Computed values

1. SrCo2As2 (I4/mmm, #139): AM05 density of states within about 0.2 eV of the Fermi level 0.739 states/eV per atom, spin polarisation near the Fermi level 24.05 %, largest spin moment on one atom 0.457 μB
2. (11-20) ZrTiN2 surface (P-6m2, #187), d_slab = 4.6 Å: PBEsol density of states within about 0.2 eV of the Fermi level 0.677 states/eV per atom
3. WMoSi4 (Cmmm, #65): PBE density of states within about 0.2 eV of the Fermi level 0.081 states/eV per atom
4. Fe3Ni, (111)-cut slab, ≈8 Å thick, Fe → Pt substitution at the outermost Fe sites: PBEsol density of states within about 0.2 eV of the Fermi level 0.844 states/eV per atom, spin polarisation near the Fermi level -43.23 %, largest spin moment on one atom 2.713 μB
5. (11-20) AuCuSnBi surface (P3m1, #156), d_slab = 8.9 Å: r2SCAN density of states within about 0.2 eV of the Fermi level 0.417 states/eV per atom
6. (110) rock-salt tantalum(IV) carbide surface (Fm-3m, #225), d_slab = 7.9 Å: PBE density of states within about 0.2 eV of the Fermi level 0.462 states/eV per atom
7. PtPdCu2 (C2/m), (010) surface, 4.1 Å film: PBE density of states within about 0.2 eV of the Fermi level 1.108 states/eV per atom
8. (110) dinickel silicide surface (Fm-3m, #225), d_slab = 5.6 Å: PBE density of states within about 0.2 eV of the Fermi level 0.382 states/eV per atom